Simulation summary

When Va<sub>In</sub><sup>0</sup> (site 1 of 5) in In<sub>7</sub>AgBa<sub>2</sub> (P-4m2, No. 115) (30-site supercell) is calculated with HSEsol, the density of states within about 0.4 eV of the Fermi level is 0.371 states/eV per atom.
We ran MACE-MPA-0 (machine-learned potential) on Va<sub>W</sub><sup>0</sup> in Mo<sub>5</sub>WN<sub>6</sub> (R32, No. 155) (48 atoms per supercell, pure elements as reference) and found that its formation energy is 0.35 eV.
When ordered Si<sub>0.5</sub>Ge<sub>0.3</sub>Sn<sub>0.2</sub> (Cm, No. 8) is calculated with GFN1-xTB (tight binding), the volume is 24.2 Å³/atom.
We ran HSE06 on a (100)-oriented surface of W<sub>2</sub>Nb (Cmmm, No. 65) (t<sub>film</sub> = 9.6 Å) and found that its work function is 4.21 eV.
We ran MACE-MPA-0 (machine-learned potential) on V<sub>9</sub>Te<sub>7</sub>Se (P1, No. 1) and found that its bulk modulus is 47 GPa.
When Ni<sub>Co</sub> in PdCo<sub>8</sub>S<sub>8</sub> (I4/mmm, No. 139) (substituted fraction x = 1/16) is calculated with r²SCAN, the lattice constant a is 7.009 Å, the lattice constant c is 9.919 Å, the mean distance from the doped site to its 4 nearest neighbours is 2.190 Å and the change in volume per atom is 0.393 %.
When NiMoB<sub>2</sub> (P2<sub>1</sub>/m, No. 11) is calculated with PBEsol, the volume is 9.1 Å³/atom.
We ran r2SCAN+rVV10 on TlNi<sub>3</sub>Y<sub>2</sub>Ge<sub>4</sub> (P-4m2, No. 115) and found that its density of states within about 0.4 eV of the Fermi level is 0.357 states/eV per atom.
When the calcium chromium molybdenum oxide CaCrMoO6 (Cm) is calculated with r²SCAN, the density is 3.586 g/cm³, the mean distance to the nearest neighbour is 1.826 Å, the lattice constant a is 10.22 Å, the lattice constant b is 3.805 Å, the lattice constant c is 7.004 Å and the β of the conventional cell is 105.1 °.
When Hf3Sc3Ru4Ga2 (I4/mmm) is calculated with PBEsol, the volume is 16.8 Å³/atom.
We ran PBEsol on Sn<sub>4</sub>Pt<sub>3</sub> (C2/m, No. 12) and found that its lattice constant a is 7.434 Å, its lattice constant b is 4.276 Å, its lattice constant c is 9.580 Å, its density is 11.96 g/cm³, its mean distance to the nearest neighbour is 2.704 Å and its mean distance from Pt to its 8 nearest neighbours is 2.767 Å.
When Y<sub>5</sub>LaP<sub>6</sub> (C2/m, No. 12) is calculated with PET-MAD-S 1.6 (machine-learned potential), the formation energy is -1.86 eV/atom.
When Au substituting for Ag (site 4 of 7) in Pd3Ag13 (Amm2) (1 in 26) is calculated with r²SCAN, the density of states within about 0.4 eV of the Fermi level is 0.247 states/eV per atom.
We ran r²SCAN on the (001) surface of Y2RhAl4Ge2 (I4/mmm) (9.8 Å film) and found that its surface energy is 1.04 J/m2.
When Sc<sub>Al</sub><sup>0</sup> in Al<sub>2</sub>ScLa (Fm-3m, No. 225) (32-site supercell) is calculated with r²SCAN, the density of states within about 0.4 eV of the Fermi level is 0.559 states/eV per atom.
When a neutral Al vacancy (next to 10 Al) in YRuAl11 (P-1) (26-atom cell, from the pure elements) is calculated with r²SCAN, the formation energy is -0.11 eV.
We ran r2SCAN+SOC on Br<sub>Se</sub> (6-fold site) in Y<sub>3</sub>MgBa<sub>3</sub>Se<sub>8</sub> (R-3m, No. 166) (substituted fraction x = 1/16) (remark: doubtful: it includes the strain energy of another functional's geometry) and found that its substitution energy is 1.32 eV.
We ran HSE06 on the (001) surface of Sc2S3 (Fddd) (21.8 Å film) and found that its electron affinity is 3.93 eV.
We ran r²SCAN on a (110)-oriented surface of rutile VO<sub>2</sub> (t<sub>film</sub> = 12.8 Å) and found that its density of states within about 0.2 eV of the Fermi level is 0.293 states/eV per atom, its spin polarisation near the Fermi level is 100 % and its largest spin moment on one atom is 1.084 μB.
We ran r²SCAN on Ti<sub>Y</sub> (site 2 of 2) in ZrY<sub>2</sub>CaP<sub>4</sub> (P2/m, No. 10) (substituted fraction x = 1/8) and found that its substitution energy is 1.08 eV.
When Va<sub>C</sub><sup>0</sup> (site 2 of 3) in MoHf<sub>4</sub>C<sub>5</sub> (R-3m, No. 166) (30 atoms per supercell, pure elements as reference) is calculated with TM (remark: doubtful: it includes the strain energy of another functional's geometry), the formation energy is 1.62 eV.
We ran PBEsol on Au<sub>3</sub>Ni<sub>5</sub>Co<sub>2</sub>Fe<sub>2</sub> (Cm, No. 8) and found that its volume is 12.3 Å³/atom.
We ran PET-OMAD-S (machine-learned potential) on Cd<sub>Au</sub> (10-fold site) in Au<sub>6</sub>Pd (P4/mmm, No. 123) (substituted fraction x = 1/24) and found that its substitution energy is -0.71 eV.
We ran PBEsol on Bi<sub>Mg</sub><sup>0</sup> in Bi<sub>3</sub>Mg<sub>4</sub> (I-43d, No. 220) (28-site supercell) and found that its density of states within about 0.4 eV of the Fermi level is 0.462 states/eV per atom.
When the (110) surface of chalcopyrite AgInSe2 (I-42d) (10.7 Å film) is calculated with WC, the ionization energy is 5.67 eV.
We ran mBEEF on FeMnMo<sub>2</sub>V<sub>4</sub> (Pmm2, No. 25) and found that its calculated band gap is 0.00 eV.
We ran MGGAC on a (010)-oriented surface of Ca<sub>4</sub>PBr<sub>5</sub> (C2/m, No. 12) (t<sub>film</sub> = 4.2 Å) and found that its electron affinity is 2.30 eV.
When AlGa<sub>2</sub>As<sub>3</sub> (C2, No. 5) is calculated with r²SCAN (remark: doubtful), the mean electron effective mass is 0.09 m_e.
When the (110) surface of CoCu2 (P2/m) (8.5 Å film) is calculated with HSE06 (remark: doubtful: the cells may be in different spin or electronic states, so their differences needn't come from the stated change), the net magnetic moment is 0.65 μB/atom.
When Zn<sub>3</sub>Mg<sub>4</sub>O<sub>7</sub> (I4/mmm, No. 139) is calculated with SevenNet-0+D3(BJ) (machine-learned potential), the bulk modulus is 161 GPa.
We ran r2SCAN+rVV10 on a (010)-oriented surface of Fe<sub>3</sub>Si<sub>4</sub> (C2/m, No. 12) (t<sub>film</sub> = 9.0 Å) and found that its calculated band gap is 0.00 eV.
When TeO<sub>2</sub> (Ima2, No. 46) is calculated with HSE06, the calculated band gap is 4.03 eV. In the lab, TeO2 (amorphous) shows an optical gap of 3.79 eV (bulk glass).